First-principles data

Q: What does r2SCAN+U give for triclinic Mg17Ni18RhO36 (P-1)?
A: The volume is 9.2 Å3/atom.

Task: estimate the r2SCAN meta-GGA result for Ga2Al4O9 (P3c1).
Answer: heat of formation -2.89 eV per atom

As measured, CaBAsO5 (hexagonal) has a density of 3.7 g/cm³.
Q: What does r2SCAN meta-GGA give for monoclinic CaBAsO5 (P21/c)?
A: The density is 3.76 g/cm³, the energy relative to competing phases is 46 meV/atom and the cohesive energy Ec is 5.50 eV per atom.

Q: What does r2SCAN meta-GGA give for Sr2NdCu2O7 (I4/mmm)?
A: The density is 6.39 g/cm³ and the density of states at the Fermi level is 0.165 per eV per atom.

Task: estimate the HSE06 hybrid DFT result for hexagonal LiBa3SiTe4I3 (P63).
Answer: computed electronic band gap 2.56 eV

Q: What does r2SCAN meta-GGA give for rhombohedral Ca2Co17 (R-3m)?
A: The magnetic moment is 1.59 μB per atom.

Q: What does r2SCAN+rVV10, against HSE06's band edges give for the H interstitial (H_i) in trigonal YSbSi2As8Te6 (P3)?
A: The donor depth below Ec is 0.91 eV, the defect acceptor level above the valence band edge is 0.58 eV, the trap depth of the deepest defect level, relative to the nearest band edge is 0.58 eV and the ΔE_form(H_i, q = +1) at the VBM is 0.93 eV.

Task: estimate the rev-vdW-DF2, with faces that a learned potential relaxed and DFT didn't result for PbS (P63/mmc).
Answer: nanoparticle formation energy ΔEf at a size of 5 nm, using slab models relaxed only with a machine-learned interatomic potential -0.478 eV per atom